{"formula": "As4 Cl1 Cs1 O6", "sg": "R-3m", "xc": "r2SCAN+rVV10", "density [g/cm³]": 3.59, "energy above competing phases [meV/atom]": 73, "cohesive energy [eV/atom]": 4.04}
{"formula": "Gd2Cl3 (gadolinium sesquichloride)", "sg": "C2/m", "experiment": "Gd2Cl3 (Cm): density 5.21 g/cm³ (single crystal, X-ray density, X-ray diffraction)", "xc": "PBE", "density [g/cm³]": 4.89, "energy above competing phases [meV/atom]": -28, "cohesive energy [eV/atom]": 4.22}
{"formula": "Fe1 Ni2 Pt1", "sg": "P4_2/mmc", "xc": "r2SCAN+rVV10", "density [g/cm³]": 12.63, "energy above competing phases [meV/atom]": 6, "cohesive energy [eV/atom]": 5.45, "states at Fermi level [per eV per atom]": 0.56}
{"formula": "Sb5 U3 V1", "sg": "P6_3/mcm", "xc": "PBE", "density [g/cm³]": 10.39, "cohesive energy [eV/atom]": 4.46, "states at Fermi level [per eV per atom]": 2.135}
{"formula": "Be4 Li1 Rh1", "sg": "F-43m", "xc": "PBE", "density [g/cm³]": 4.28, "energy above competing phases [meV/atom]": 54, "cohesive energy [eV/atom]": 3.99, "states at Fermi level [per eV per atom]": 0.49}
{"formula": "Mn1 Nb1 Ni2 Sb2", "sg": "P-4m2", "xc": "r2SCAN+rVV10", "density [g/cm³]": 8.06, "energy above competing phases [meV/atom]": 54, "cohesive energy [eV/atom]": 4.59, "states at Fermi level [per eV per atom]": 0.47}
{"formula": "Au1 Cs2 F6 Na1", "sg": "I4/mmm", "xc": "r2SCAN+rVV10", "density [g/cm³]": 5.63, "energy above competing phases [meV/atom]": 1, "cohesive energy [eV/atom]": 3.56}
{"formula": "Ca1 Pt1", "sg": "Pm-3m", "xc": "r2SCAN", "density [g/cm³]": 9.39, "cohesive energy [eV/atom]": 4.80, "states at Fermi level [per eV per atom]": 0.24}
{"formula": "Al1 Au2 Ti1", "sg": "Fm-3m", "xc": "r2SCAN", "density [g/cm³]": 11.81, "energy above competing phases [meV/atom]": 38, "cohesive energy [eV/atom]": 4.24, "states at Fermi level [per eV per atom]": 0.45}
{"formula": "Co2 K2 O5", "sg": "C2/m", "xc": "r2SCAN+U", "density [g/cm³]": 3.10}
{"formula": "Cl6 Cs2 Ta1", "sg": "Fm-3m", "xc": "r2SCAN+rVV10", "density [g/cm³]": 4.11, "energy above competing phases [meV/atom]": -35, "cohesive energy [eV/atom]": 4.02}
{"formula": "cubic pyrochlore Ca2Os2O7", "xc": "r2SCAN", "density [g/cm³]": 7.07, "energy above competing phases [meV/atom]": 8, "cohesive energy [eV/atom]": 5.67}
{"formula": "B2 Cu2 S3", "sg": "C2/m", "xc": "PBE", "density [g/cm³]": 3.76, "cohesive energy [eV/atom]": 4.37}
{"formula": "Na2As2Se3S", "sg": "P1", "xc": "r2SCAN", "density [g/cm³]": 3.72, "energy above competing phases [meV/atom]": 9, "cohesive energy [eV/atom]": 2.97}
{"formula": "Br2 H3 Mn5 O8", "sg": "Pm", "xc": "PBE", "density [g/cm³]": 3.53, "energy above competing phases [meV/atom]": 48, "cohesive energy [eV/atom]": 4.33}
{"formula": "BaVS3 (barium vanadium sulfide)", "sg": "Cmmm", "experiment": "BaVS3 (hexagonal, P63/mmc): density 4.28 g/cm³ (X-ray diffraction)", "xc": "PBE", "density [g/cm³]": 4.36, "energy above competing phases [meV/atom]": 113, "cohesive energy [eV/atom]": 4.58, "states at Fermi level [per eV per atom]": 0.30}
{"formula": "CsAg3Se2", "sg": "C2/m", "xc": "r2SCAN+rVV10", "density [g/cm³]": 6.61, "cohesive energy [eV/atom]": 3.11}
{"formula": "Al1 Co4 Mn1", "sg": "Cmmm", "xc": "r2SCAN", "density [g/cm³]": 7.55, "cohesive energy [eV/atom]": 4.53, "states at Fermi level [per eV per atom]": 0.466}
{"formula": "Cl1 Cu1 N1", "sg": "P3m1", "xc": "r2SCAN+D3", "density [g/cm³]": 3.24, "energy above competing phases [meV/atom]": 47}
{"formula": "H6 Hf1 Na1 Re1", "sg": "F-43m", "xc": "r2SCAN", "density [g/cm³]": 8.65, "energy above competing phases [meV/atom]": 11, "cohesive energy [eV/atom]": 3.56}
{"formula": "Al2 Fe1 Zr5", "sg": "I4/mcm", "xc": "r2SCAN", "density [g/cm³]": 5.82, "energy above competing phases [meV/atom]": 76, "cohesive energy [eV/atom]": 5.30, "states at Fermi level [per eV per atom]": 0.85}
{"formula": "Ag1 Ca2 Se4 Y1", "sg": "Cmmm", "xc": "r2SCAN", "density [g/cm³]": 4.87, "energy above competing phases [meV/atom]": 21, "cohesive energy [eV/atom]": 4.52}
{"formula": "As1 Cs4 I1", "sg": "I4_1/amd", "xc": "r2SCAN+rVV10", "density [g/cm³]": 3.66, "energy above competing phases [meV/atom]": 32, "cohesive energy [eV/atom]": 2.15}
{"formula": "Ag6 Ca1 O8", "sg": "Fm-3m", "xc": "r2SCAN", "density [g/cm³]": 5.56, "cohesive energy [eV/atom]": 3.37, "states at Fermi level [per eV per atom]": 0.498}
{"formula": "Cr5 O8", "sg": "P-1", "xc": "r2SCAN", "density [g/cm³]": 5.10}
{"formula": "Cs3 F5 O5 V2", "sg": "P-1", "xc": "r2SCAN", "density [g/cm³]": 3.83, "energy above competing phases [meV/atom]": 49, "cohesive energy [eV/atom]": 4.65}
{"formula": "Mo3Co3Ge2P", "sg": "P-62m", "xc": "PBE", "density [g/cm³]": 9.02, "energy above competing phases [meV/atom]": 42, "cohesive energy [eV/atom]": 5.27, "states at Fermi level [per eV per atom]": 0.95}
{"formula": "Ba2 Be1 P2", "sg": "Ibam", "xc": "r2SCAN", "density [g/cm³]": 4.27, "energy above competing phases [meV/atom]": -13, "cohesive energy [eV/atom]": 3.99}
{"formula": "Co1 Ge1 Na1 O4", "sg": "P2_1/m", "xc": "r2SCAN", "density [g/cm³]": 4.69, "energy above competing phases [meV/atom]": -34, "cohesive energy [eV/atom]": 4.75}
{"formula": "Bi1 Ni1 Se1", "sg": "P2_13", "xc": "r2SCAN", "density [g/cm³]": 9.57, "energy above competing phases [meV/atom]": 14, "cohesive energy [eV/atom]": 3.40, "states at Fermi level [per eV per atom]": 0.46}
{"formula": "Hg1 Na2 Pb1", "sg": "Cmcm", "xc": "r2SCAN", "density [g/cm³]": 6.55, "energy above competing phases [meV/atom]": 24, "cohesive energy [eV/atom]": 1.60, "states at Fermi level [per eV per atom]": 0.22}
{"formula": "Cu2 K2 Te4 Zr1", "sg": "P4_2/nnm", "xc": "r2SCAN", "density [g/cm³]": 4.83, "cohesive energy [eV/atom]": 3.57}